Computed values

Calculations on the Ag-F pair (Ag on Cu's site and F on Cu's site) in copper (space group Fm-3m, #225) (108 atoms in the defect-free supercell) with PBEsol on rescaled r2SCAN geometries (remark: not checked against measurements; only an order of magnitude, with no vibrational entropy) yield a log₁₀ K_pair at 100 °C (dilute-limit equilibrium ratio of pair concentration to the product of isolated-solute concentrations, all per host atom) of 2.2 and a log₁₀ K_pair at 400 °C (dilute-limit equilibrium ratio of pair concentration to the product of isolated-solute concentrations, all per host atom) of 1.3.